Computed values

At the HSE level, a neutral O interstitial in In3Ga2AlSb6 [P2] (24-atom cell) shows a calculated largest energy gap near the Fermi level of 0.695 eV and a calculated E_gap (HOMO-LUMO) of 0.695 eV.
According to SOGGA, a thin film exposing the (100) face of GaZn₂AgS₄ (t_film ≈ 11 Å, surface ∥ parent {110}_tet, Se replacing the outermost S) has a valence band maximum below the vacuum level of 5.65 eV.
At the r2SCAN+SOC level, AlIn₂La₆ [P-62m] shows a mean atomic volume of 33.4 Å^3/atom.
At the r2SCAN+rVV10 level, a neutral Nᵢ center in In₄NAs₃ [P-4m2] (relative to the pure elements, supercell of 32 atoms) (remark: doubtful: it includes the strain energy of another functional's geometry) shows an E_form of 0.63 eV.
At the AM05 level, a Li_Ge center in Ti₅Ge₃ [P6₃/mcm] (dopant: Li, 16.7%) shows a mean density of states in a window of roughly ±0.4 eV centred on E_F of 0.928 states/eV per atom.
According to PET-MAD-S 1.6 (machine-learned potential), GaAu₂Zr [Fm-3m] has a formation energy from the elements of -0.46 eV per atom.
At the r²SCAN level, Co substituting for Ni in IrRhNi2Al4 [P4/mmm] (1 in 8) shows a mean density of states in a window of roughly ±0.4 eV centred on E_F of 0.394 states/eV per atom.
At the vdW-DF2 level, a thin film exposing the (100) face of NiPdCaP₂ (thickness of about 8 Å, with substitution of the outermost Ca by La) shows an electron work function of 3.92 eV.
At the HSE06+D3(BJ) level, an Al_Ga center (site 3 of 5) in ordered In₀.₃₇₅Ga₀.₆₂₅Te₀.₁₂₅Se₀.₈₇₅ [P3m1] (sublattice concentration 1/15) (remark: doubtful: it includes the strain energy of another functional's geometry) shows an energy of substitution of -0.28 eV.
According to r²SCAN, BiTl₂AsTe₄ [P2/m] has a lattice constant a of 7.671 Å, a b of 4.412 Å and a c-axis lattice parameter of 8.324 Å.
At the PBEsol+SOC level, a Mo_P center in monazite-type bismuth(III) phosphate (sublattice concentration 1/4) shows a net μ_spin per cell of 0.974 μB, a largest local spin magnetic moment μ_spin of 0.710 μB and a maximum on-site orbital magnetic moment (absolute value) of 0.024 μB.
According to DFT-LDA, a neutral V_Se center (6-fold site) in lanthanum sesquiselenide (La₂Se₃) [P2₁/m] (Se-rich case, periodic cell with 30 atoms) (remark: doubtful: it includes the strain energy of another functional's geometry) has an E_form of 2.82 eV.